the gas-phase reaction SiF3(iPr-amd) → SiF3 + iPr-amd (iPr-amd: N,N'-diisopropylacetamidinato) was studied in PBE0-D3(BJ), where its shortest Si-N distance to the leaving ligand in the reactant equals 1.797 Å, its maximum Si-N distance to the leaving ligand in the reactant equals 1.971 Å, its total Wiberg-Mayer bond order to the dissociating ligand equals 1.07, its q_Bader(leaving ligand) in the reactant equals -0.70 e and its electronic bond dissociation energy without fragment relaxation equals 547 kJ mol⁻¹.
HfCl4 adsorbed on 0.50 ML O/W(110) in the (2×1) phase (3-fold hollow sites) (surface cell area 1.13 nm²) was studied in r2SCAN+rVV10, where its shortest adsorbate–surface Hf–O distance (Hf of the adsorbate, O of the surface) equals 2.07 Å, its shortest adsorbate–surface Cl–W distance (Cl of the adsorbate, W of the surface) equals 2.53 Å, its max. Δd/d_0 of the molecule's Hf-Cl bonds on adsorption equals 20 % and its net Bader charge on the adsorbed molecule equals -0.02 e.
SiH2OC(CH3)(CHC(CH3)(O))* → SiHOC(CH3)(CHC(CH3)(O))* + H* on Ir(211) was studied in r2SCAN+rVV10//rev-vdW-DF2 (remark: the same calculation in rev-vdW-DF2 missed its lab check; a pose with a barely broken bond is lower; the saddle is mainly another motion than the bond's breaking), where its forward activation barrier from the adsorbed reactant equals 0.21 eV.
Within r2SCAN+rVV10, Au_6 cluster supported on a MoS2 monolayer (lowest-energy isomer identified, without surface reaction) (remark: this method missed its lab check; the program warned about an electronic state) is found to have an energy required to detach a single atom from the cluster onto the bare surface as an isolated adatom of 2.25 eV.
Within rev-vdW-DF2 on r2SCAN+rVV10 geometries, the reaction Si-H + NH3 → Si-NH2 + H2 of one molecule with one Si-H bond in amorphous silicon nitride with 20 at.% incorporated H (SiN:H, simulated as Si44N62H26) (r(Si–H) = 1.49 Å, one bond selected for low E_product, attacked Si CN = 1 (H) + 3 (N), leaving H CN = 1 (Si)) (remark: not checked against measurements; the glass is a bond-switching model) is found to have an encounter complex energy relative to the infinitely separated molecule and glass of -0.68 eV.
the second intermediate in the aqueous cleavage of the Si-Si bond of Si(OH)3-SiH2OH (a cluster model of silicon) by F⁻ (3 further explicit waters, etchant at 1 mol/L, associative path; at this point: with the bond broken and a new group on the center) was studied in B3LYP-D4/C-PCM, where its distance between the central Si and the leaving Si equals 4.372 Å, its length of the new Si-F bond equals 1.612 Å and its angle θ between the newly formed bond and the bond to the leaving group (LG) equals 161 degrees.
oxygen vacancy (V_O) in low-density amorphous InGaZnO4 (ρ = 5.53 g/cm³) (structure 2, 168 atoms per cell, E_F = E_C, μ = ½E(O2)) was studied in hybrid DFT (HSE06) (remark: a learned potential made the glass; not checked against measurements), where its formation energy of the most stable site plus percolation barrier for migration, charge +2 equals 4.10 eV.
Within transition-state theory on HSE06-D3(BJ)//r2SCAN+rVV10 with a CCSD(T) cluster correction, the reaction O-H* + SiH3(NiPr2) → O-SiH2(NiPr2)* + H2 (first ligand exchange) on α-cristobalite SiO2(101) at a hydroxyl coverage of 4.9 nm⁻² (one OH per silanol Si) (cell area 1.63 nm²) (remark: r2SCAN+rVV10 missed its lab check on barriers) is found to have a log_10 k(100 °C) for barrier crossing by the adsorbed reactant (k in s⁻¹) of -10.8, a log_10 k(200 °C) for barrier crossing by the adsorbed reactant (k in s⁻¹) of -6.0, a log_10 k(300 °C) for barrier crossing by the adsorbed reactant (k in s⁻¹) of -2.9 and a log_10 k(400 °C) for barrier crossing by the adsorbed reactant (k in s⁻¹) of -0.7.